rhombohedral Zr2V3Cr in R-3m, No. 166 by HSE06 -> heat of formation 0.19 eV per atom
O1-NiO2 in P-3m1, No. 164 by MACE-MPA-0+D3(BJ) (machine-learned potential) (remark: doubtful: it relaxed to a cell whose proportions differ from the given one's by over 8%) -> lowest optical phonon frequency at Γ (imaginary shown as negative) 435.9 cm-1